Simulation summary

LaCr2Si2C (P4/mmm), Mn substituting for Cr, 1 in 8 by HSE06 (remark: doubtful) => substitution energy -3.95 eV
In4AgPd3Ba2 (C222), point defect V_Pd^0 (4-fold site), 30-site supercell, all Δμ = 0 relative to the elemental phases by r²SCAN => energy of formation 1.17 eV
TaBa5N4F2 (Amm2), point defect N_i^0, 36-site supercell, all Δμ = 0 relative to the elemental phases by HSE06 (remark: doubtful: it includes the strain energy of another functional's geometry) => energy of formation -2.74 eV
Rh6IrFe2(001) slab (C2/m), 6.4 Å thick film by r²SCAN => average DOS within approximately ±0.2 eV of the Fermi level 1.271 states/eV per atom, spin polarisation of the electronic states near the Fermi level 3.98 %, highest spin moment of any atom 3.425 μ_B
SnPb2S3(001) slab (Pmmn), 11.8 Å thick film by GGA-PBEsol => surface energy 0.18 J/m²
Ga3Y (C2/m), point defect Y_Ga^0 (10-fold site), in the yttrium-rich limit, using a cell of 36 atoms by SevenNet-0 (machine-learned potential) => energy of formation -0.67 eV
Al8Cu2Co3 (Cmmm) by v2-sregTM => average DOS within approximately ±0.4 eV of the Fermi level 0.377 states/eV per atom
InTa2Se2S2(100) slab (Imm2), 5.1 Å thick film by r²SCAN+SOC (remark: doubtful: it includes the strain energy of another functional's geometry) => surface energy 0.89 J/m²
SnNb2(001) slab (I4/mmm), 18.1 Å thick film by LDA => work function Φ 4.01 eV
Mg2HgS3 (Fdd2), Sb substituting for Hg, 1 in 4 by GGA-PBEsol => total spin moment per cell 1 μ_B, highest spin moment of any atom 0.280 μ_B
Ni5MnP (P4/mmm), point defect Pt_Ni (11-fold site), 1 in every 20 substituted by PBEsol+DMFT => largest long-lived d-shell local moment in the paramagnetic state 3.682 μ_B, largest instantaneous d-electron local moment 3.817 μ_B
Sc2GaAl2N5 (R-3m), Ge substituting for Ga, 1 in 4 by r²SCAN+D3(BJ) => calculated largest spacing between adjacent energy levels near the Fermi level 1.535 eV, calculated ε(lowest unoccupied) − ε(highest occupied) 0.000 eV
AgLa2Si, film with its surfaces parallel to the (010) planes, roughly 9 angstroms thick, using the ordered phase's crystallographic axes, outermost silver atoms replaced by lithium by vdW-DF3-opt1 => calculated band-gap energy 0.00 eV
FeB2O4 (C2/c), point defect B_Fe^0, periodic cell with 28 atoms by GGA-PBEsol (remark: not the ground state; doubtful: two programs disagree under PBEsol) => spin polarisation of the electronic states near the Fermi level -99.97 %
Pb2CdS3 (Immm) by r²SCAN (remark: doubtful) => CBM effective mass 0.21 m_e
Co3Fe5(100) slab (I4/mmm), 9.9 Å thick film by HSE06 (remark: doubtful: it includes the strain energy of another functional's geometry) => surface energy 2.38 J/m²
MoNbHf2C4 (R3m) by r²SCAN => average DOS within approximately ±0.2 eV of the Fermi level 0.301 states/eV per atom
CuY2O4 (Cmce) by SevenNet-l3i5 (machine-learned potential) => formation energy per atom -2.67 eV/atom
MgGaAs (C2), (100) surface, 14.8 Å film by HSE12s (remark: doubtful: it includes the strain energy of another functional's geometry) => surface energy 0.50 J/m²
Ag2AuPt(010) slab (C2/m), 5.6 Å thick film by HSE06 (remark: doubtful: it includes the strain energy of another functional's geometry) => surface energy 1.16 J/m²
Sc3ZrPd12 (P4/mmm), Ta substituting for Sc (site 2 of 2), 1 in 6 by GGA-PBEsol => average DOS within approximately ±0.4 eV of the Fermi level 0.435 states/eV per atom
Na2CdTiO4 (I-4) by GW (G0W0 from r²SCAN) => calculated lowest direct band-gap energy E_dir 5.030 eV
Al2GaB2N5(010) slab (Imm2), 7.1 Å thick film by HSE06 => electron affinity χ 1.89 eV
BiLa4Te7 (P-4m2), point defect V_La^0 (next to 9 Te), periodic cell with 24 atoms by r²SCAN => average DOS within approximately ±0.4 eV of the Fermi level 0.369 states/eV per atom